Simulation summary

[HSE06] tetragonal Ba2GeSb4S10 [#135], As replacing Ge: transition level above valence band (+1/-1) = 1.28 eV, transition level below conduction band (+1/-1) = 0.58 eV
[HSE06 on a learned potential's paths] rhombohedral Ca2Ti7O16 [#148], V_Ca migration, ion charge: 2, path: the easiest: migration barrier = 1.18 eV
[r²SCAN with HSE06 band edges] monoclinic AlTaO4 [#12], antisite Ta on the Al sublattice: zero phonon line (hole capture at charge +1) = 4.30 eV, relaxation energy (hole capture at charge +1) = 0.69 eV, mean phonon energy (hole capture at charge +1) = 93 meV, lower bound on the Huang Rhys factor (hole capture at charge +1) = 7.4, classical barrier to nonradiative capture (hole capture at charge +1) = 4.75 eV, emission peak if radiative (hole capture at charge +1) = 3.61 eV
[r²SCAN+U] AgCoF3 [R-3c], (11-20) surface, ending in 2 F over F, from the bulk band edges: electron affinity = 4.48 eV
[r²SCAN with HSE06 band edges] alpha-Sr3(PO4)2, O monovacancy, lattice site 18h, frac. coords 0.16 0.84 0.57, in the growth limit where the defect forms most readily (remark: further charges may be stable): formation energy with Fermi level at valence band top (charge +2) = -5.23 eV, formation energy with Fermi level at valence band top (charge +1) = -1.75 eV, formation energy with Fermi level at valence band top (charge 0) = 1.01 eV
[DD-RSH-CAM] α-Si3N4, antisite Si on the N sublattice, Wyckoff site 2a, x = 0, y = 0, z = 0.29 (remark: further charges may be stable): zero phonon line (hole capture at charge -1) = 5.04 eV, relaxation energy (hole capture at charge -1) = 0.82 eV, mean phonon energy (hole capture at charge -1) = 89 meV, lower bound on the Huang Rhys factor (hole capture at charge -1) = 9.2, classical barrier to nonradiative capture (hole capture at charge -1) = 5.45 eV, emission peak if radiative (hole capture at charge -1) = 4.22 eV
[r²SCAN with HSE06 band edges] triclinic FeSi4As4 [#1], N replacing As, 1a position (0.76, 0.66, 0.57), optimal growth conditions for forming this defect (remark: further charges may be stable): formation energy with Fermi level at valence band top (charge 0) = 2.51 eV, formation energy with Fermi level at valence band top (charge -1) = 4.13 eV, formation energy with Fermi level at valence band top (charge -2) = 5.60 eV
[HSE06] trigonal Hf2(CN2)N2 [#164], Nb replacing Hf: transition level above valence band (+1/0) = 2.69 eV, transition level below conduction band (+1/0) = 0.85 eV, transition level above valence band (0/-1) = 2.99 eV, transition level below conduction band (0/-1) = 0.55 eV